We ran r2SCAN on tetragonal rubidium gallium bromide (Rb4GaBr5) (No. 79) (remark: without LO-TO splitting) and found that its top optical phonon is 128 cm-1.
When C54 RuAl2 (pressurized to 8 GPa) is calculated with PBEsol (remark: without LO-TO splitting), the top optical phonon is 497 cm-1.
When Ga4NAs2Sb (I-42m) (at 0.5 GPa) is calculated with LDA (remark: without LO-TO splitting), the top optical phonon is 542 cm-1.
When tetragonal sodium zinc aluminum sulfide (NaZn2AlS4) (No. 121) is calculated with PBEsol (remark: without LO-TO splitting), the top optical phonon is 441 cm-1.
When 1T-SiTe2 (No. 164) is calculated with rVV10 (remark: without LO-TO splitting), the top optical phonon is 266 cm-1.
We ran PET-OMat-S (machine-learned potential) on tetragonal potassium gold hydride (K2AuH5) (No. 107) (remark: without LO-TO splitting) and found that its top optical phonon is 2002 cm-1.
We ran HSE06 on orthorhombic TiCu3 intermetallic (No. 59) (-3% [010] uniaxial strain) (remark: without LO-TO splitting) and found that its top optical phonon is 267 cm-1.
We ran PBEsol on hexagonal Zr3Pt2NiGa3 intermetallic (No. 189) (remark: without LO-TO splitting) and found that its top optical phonon is 242 cm-1.